Calculated properties

According to HSE06-D3(BJ)//r2SCAN+rVV10, the reaction La-O-H* + AlMe3 → La-O-AlMe2* + CH4 (next cycle's ligand exchange; following O-H* + LaCp3 → O-La(C5H5)2* + CpH and then O-La(C5H5)2* + H2O → O-La(C5H5)(OH)* + CpH and then O-La(C5H5)(OH)* + H2O → O-La(OH)2* + CpH; the grafted La is bonded to two O and two OH of the surface) on hydroxylated α-cristobalite SiO2(101) (single silanols, 4.9 OH/nm²) (1.63 nm² supercell) (remark: the starting surface has a lower form) has a calculated HOMO–LUMO gap of the thin slab before reaction (including surface states) of 6.73 eV, an E_HOMO − E_vac of the slab before the reaction step of -7.96 eV, a slab LUMO energy relative to vacuum before the reaction step of -1.23 eV, a calculated gap between the highest occupied and lowest unoccupied levels of the thin slab at the transition state (surface states included) of 5.60 eV, a calculated electronic gap of the thin slab model with its surface states following the reaction and release of any volatile product of 5.86 eV and a highest occupied level of the slab relative to the vacuum level after the reaction and removal of any gaseous product of -7.01 eV.